Computed values

Cd4P6ICl (C2) by revPBE (remark: doubtful: it includes the strain energy of another functional's geometry) -> energy of formation -0.31 eV/atom
La4Te3SO4 (Cm) by DFT (PBE) -> energy of formation -2.46 eV/atom
Zn4SnGeSi2N8 (P1) by MACE-MPA-0 (machine-learned potential) -> energy of formation -0.47 eV/atom
TiMoSi2 (Pmn2_1) by DFT (r2SCAN) -> energy of formation -0.52 eV/atom
Mg6SiSnGe (Imm2) by DFT (PBEsol) (remark: doubtful: it includes the strain energy of another functional's geometry) -> energy of formation -0.20 eV/atom
Hf4Sn2SiGeO16 (P-4m2) by DFT (r2SCAN) -> energy of formation -2.89 eV/atom
SnPt2S2Te3Se, isolated sheet by DFT (r2SCAN) -> energy of formation -0.38 eV/atom
Mn2Al5 (P4/mbm) by DFT (PBEsol) (remark: doubtful: it includes the strain energy of another functional's geometry) -> energy of formation -0.18 eV/atom
ilmenite-type cadmium metastannate by DFT (r2SCAN) -> energy of formation -1.67 eV/atom
HfNi2Sb (P6_3/mmc) by DFT (PBE) -> energy of formation -0.53 eV/atom
Cd2SSe (P3m1) by PET-OMAD-S+D3(BJ) (machine-learned potential) -> energy of formation -0.57 eV/atom
GeSiO4 (Pmn2_1) by PBE+D3(BJ) (remark: doubtful: it includes the strain energy of another functional's geometry) -> energy of formation -2.10 eV/atom
TiNbCN (R3m) by PET-MAD-S 1.6 (machine-learned potential) -> energy of formation -1.26 eV/atom
Mo2Se3Te, isolated sheet by DFT (r2SCAN) -> energy of formation -0.62 eV/atom
Ni3Zn2Sn2 (C2/m) by DFT (PBEsol) -> energy of formation -0.15 eV/atom
CaSn3Ta4O14 (R-3m) by SevenNet-0 (machine-learned potential) -> energy of formation -2.46 eV/atom
Ga4As3P (P-43m) by SevenNet-l3i5 (machine-learned potential) -> energy of formation -0.37 eV/atom
Sr2PbO4-type dicadmium stannate by RPBE (remark: doubtful: it includes the strain energy of another functional's geometry) -> energy of formation -1.15 eV/atom
Al3InGa2P2Sb4 (C2) by DFT (PBEsol) -> energy of formation -0.19 eV/atom
In3AlGa2N6 (P31m) by PET-OMat-S (machine-learned potential) -> energy of formation -0.31 eV/atom
Cd3Br4Cl2 (P-1), isolated sheet, 1-layer by PET-OMat-S+D3(BJ) (machine-learned potential) -> energy of formation -1.14 eV/atom
ZrMoSe2Te2 (Pm) by PET-OMAD-S (machine-learned potential) (remark: doubtful: it includes the strain energy of another functional's geometry) -> energy of formation -0.67 eV/atom
W3MoSe4S4 (Pm) by PBE+D3(BJ) -> energy of formation -0.79 eV/atom
Hf4TiSe10 (C2/m) by DFT (LDA) (remark: doubtful: it includes the strain energy of another functional's geometry) -> energy of formation -1.32 eV/atom
YAgSi (P-62m) by MACE-MPA-0 (machine-learned potential) -> energy of formation -0.61 eV/atom
LaYNb2O8 (C2) by revPBE (remark: doubtful: it includes the strain energy of another functional's geometry) -> energy of formation -3.00 eV/atom
GeSb2Se4 (R3m) by rev-vdW-DF2 -> energy of formation -0.24 eV/atom
HfZrSO3 (Amm2) by DFT (PBE) -> energy of formation -2.85 eV/atom
Fe4SeTe3 (Amm2), isolated sheet, 1-layer by PBE+D3(BJ) -> energy of formation 0.01 eV/atom
BaSrBi (Imm2) by PBE+D3 (remark: doubtful: it includes the strain energy of another functional's geometry) -> energy of formation -0.89 eV/atom
HfSnTe2S2 (P2/m) by LAK (remark: doubtful: it includes the strain energy of another functional's geometry) -> energy of formation -0.78 eV/atom
K3TaNbSbO9 (Amm2) by MACE-MPA-0 (machine-learned potential) -> energy of formation -2.37 eV/atom